| formula | system | functional | remark | ²⁹Si principal hyperfine coupling constant (smallest in magnitude) [MHz] | intermediate-magnitude principal value of the ²⁹Si hyperfine tensor [MHz] | largest-magnitude principal component of A(²⁹Si) [MHz] |
|---|---|---|---|---|---|---|
| 4H-silicon carbide | B-Be pair (B_C–Be_Si), 4H polytype, charge 0, spin 1/2, on the hexagonal site of Si and the quasi-cubic site of C, about Cs symmetry, nucleus: Si with 3 C at 1.87 to 1.90 Å and 1 B at 1.93 Å, 1.93 Å from the atom with the most spin | HSE06 | this charge is never the stable one; probably depends on the cell's size; the isotropic part lacks core polarization | 9.99 | 10.1 | 11.0 |